DFT results

Compound & Case & Method & Remark & Result \\
\hline
amorphous HfO₂ with 6.7 F atoms/nm² & C atom (bonded to 3 H and C; one of 2 alike) of intact adsorbed ZnEt2, adsorbate coverage of 0.84 per nm² & HSE06 ΔSCF on r2SCAN+rVV10 geometries & not checked against measurements; one small patch, and a learned potential made the glass; the surface is metastable, as it has a lower form; a bond of the surface opens & core-level C 1s binding-energy shift (relative to C bonded to 3 H and C in gaseous ZnEt2) -0.39 eV \\
hydroxylated monoclinic ZrO2(-111), with 4.5 bridging OH per nm² & C atom (bonded to 2 H, C and Al; C-C 1.54 Å, C-Al 1.98 Å) of intact adsorbed AlEt3, coverage 0.75 per nm² & HSE06 ΔSCF on r2SCAN+rVV10 geometries & not checked against measurements; a bond of the surface opens & core-level C 1s binding-energy shift (relative to C bonded to 2 H, C and Al in gaseous AlEt3) -1.76 eV \\
SiO2 on the polar faces of 4H-SiC (model 4) & C atom (bonded to 3 Si at 1.88 to 1.91 Å and 1 P at 1.89 Å; bonded to the added P; 1.3 Å into the 4H-SiC from the interface at the Si face (0001) of 4H-SiC) at a C dangling bond (backed by three C, a C on a Si site of the top layer) with P in place of the C (charge 0; 0.6 Å into the 4H-SiC from the interface at the Si face (0001) of 4H-SiC) in a stack & HSE06 ΔSCF & atoms' shifts narrowly missed their lab check; one small model of the interface & core-level C 1s binding-energy shift (relative to the same atom without the defect) -0.32 eV \\
amorphous SiO₂ with a surface OH density of 4.1 nm⁻² & C atom (in a molecule with no bond to the surface; bonded to 3 H and N; one of 6 alike) of intact adsorbed SiH(NMe2)3, adsorbate coverage of 0.69 per nm² & r2SCAN ΔSCF on r2SCAN+rVV10 geometries & not checked against measurements; one small patch, and a learned potential made the glass; the surface is metastable, as it has a lower form & core-level C 1s binding-energy shift (relative to C bonded to 3 H and N in gaseous SiH(NMe2)3) -0.04 eV \\
unpassivated silicon (100) in the p(2×2) tilted-dimer structure & C atom (bonded to 2 H, N and C; C-N 1.50 Å, C-C 1.52 Å; one of 2 alike) of intact adsorbed Hf(NEtMe)4, adsorbate coverage of 0.42 per nm² & r2SCAN ΔSCF on r2SCAN+rVV10 geometries & not checked against measurements & core-level C 1s binding-energy shift (relative to C bonded to 2 H, N and C in gaseous Hf(NEtMe)4) 0.08 eV; initial-state part of the C 1s shift (relative to C bonded to 2 H, N and C in gaseous Hf(NEtMe)4) 1.74 eV; final-state (screening) part of the C 1s shift (relative to C bonded to 2 H, N and C in gaseous Hf(NEtMe)4) -1.66 eV \\
clean Mo(110) & C atom (bonded to H and 2 C, and to Mo of the surface; C-C 1.43 to 1.45 Å, C-surface Mo 2.20 Å; one of 2 alike) of intact adsorbed SiPh(OMe)3, adsorbate coverage of 0.65 per nm² & RPBE ΔSCF on r2SCAN+rVV10 geometries & not checked against measurements & core-level C 1s binding-energy shift (relative to C bonded to H and 2 C in gaseous SiPh(OMe)3, C-C 1.39 Å, the lower in binding energy of 2 such, after adding the adsorbate-free surface's work function) -1.61 eV \\
clean W(110) & C atom (bonded to H and 2 C, and to W of the surface) of intact adsorbed ZrCp(NMe2)3, adsorbate coverage of 0.88 per nm² & RPBE ΔSCF on r2SCAN+rVV10 geometries & not checked against measurements; partly dissociated, with a bond stretched by over 18% & core-level C 1s binding-energy shift (relative to C bonded to H, 2 C and Zr in gaseous ZrCp(NMe2)3, after adding the adsorbate-free surface's work function) -1.14 eV \\
bare β-Si3N4(0001) & C atom (in C6H17N2Si; bonded to 3 H and Si) of reacted SiMe2(NMe2)2 (split into C6H17N2Si (on N and Si) and H (on N)), coverage 0.67 per nm² & r2SCAN ΔSCF on r2SCAN+rVV10 geometries & not checked against measurements; the surface is metastable, as it has a lower form; other products may be lower & core-level C 1s binding-energy shift (relative to C bonded to 3 H and Si in gaseous SiMe2(NMe2)2) 0.37 eV; initial-state part of the C 1s shift (relative to C bonded to 3 H and Si in gaseous SiMe2(NMe2)2) 1.59 eV; final-state (screening) part of the C 1s shift (relative to C bonded to 3 H and Si in gaseous SiMe2(NMe2)2) -1.22 eV \\
bare AlN(101̄0) surface & C atom (bonded to O and Mo, and to N of the surface; C-O 1.29 Å, C-Mo 2.20 Å, C-surface N 1.44 Å) of intact adsorbed Mo(CO)6, adsorbate coverage of 1.08 per nm² & HSE06 ΔSCF on r2SCAN+rVV10 geometries & not checked against measurements; a bond of the surface opens; less sure, as electrons probably drifted into a level that the hole pulls down & core-level C 1s binding-energy shift (relative to C bonded to O and Mo in gaseous hexacarbonylmolybdenum) -2.32 eV \\
hydroxylated α-Al₂O₃(0001) surface with 15.3 bridging OH groups per nm² & C atom (in a molecule with no bond to the surface; bonded to 3 H and C; one of 4 alike) of intact adsorbed Si(OEt)4, adsorbate coverage of 0.73 per nm² & r2SCAN ΔSCF on r2SCAN+rVV10 geometries & not checked against measurements & core-level C 1s binding-energy shift (relative to C bonded to 3 H and C in gaseous Si(OEt)4) -0.81 eV; initial-state part of the C 1s shift (relative to C bonded to 3 H and C in gaseous Si(OEt)4) 0.01 eV; final-state (screening) part of the C 1s shift (relative to C bonded to 3 H and C in gaseous Si(OEt)4) -0.82 eV \\